DFT results

| Crystal | Space group | Theory | Remark | Total magnetic moment per atom [μB per atom] |
|---|---|---|---|---|
| CrAu2LiF6 | Fm-3m | r²SCAN+U | the magnetic order is undecided | 0.00 |
| Cu5Y4Ge3 | P-6m2 | DFT-r2SCAN | - | 0.00 |
| AgRbH2 | Immm | DFT-r2SCAN | - | 0.00 |
| AlZr3N | Cmcm | rev-vdW-DF2 | - | 0.00 |
| In3Cd2Co2Zr4 | P2/m | DFT-r2SCAN | - | 0.00 |
| Fe3Sr3O8 | C2/m | r²SCAN+U+rVV10 | - | 0.29 |
| Hg3AsO4I | R3 | HSE06+D3 | - | 0.00 |
| NiKO2 | Pmmn | r²SCAN+U | - | 0.00 |
| MnI2·2H2O | Pmmm | r²SCAN+rVV10 | - | 0.00 |
| Co2MgK3F9 | P4/mmm | r²SCAN+U | - | 0.00 |
| Ba7O4I6 | C2/m | r²SCAN+rVV10 | - | 0.00 |
| O4N3H9S2 | P1 | DFT-r2SCAN | - | 0.00 |
| RhLaSi | P213 | r²SCAN+rVV10 | - | 0.00 |
| RuMn3C | P-4m2 | DFT-r2SCAN | - | 0.00 |
| RuSi4P4 | Cc | DFT-r2SCAN | - | 0.00 |
| Rh3VRb2As4 | P42/mcm | r²SCAN+rVV10 | - | 0.00 |